Calculated properties

At the RPBE on r2SCAN geometries level, vacancy-mediated manganese diffusion in HfC in Fm-3m, cubic (C-site substitutional–vacancy pair, vacancy also on the C site) (remark: not checked against measurements) shows a solute–vacancy binding energy (positive = attractive) of 0.25 eV.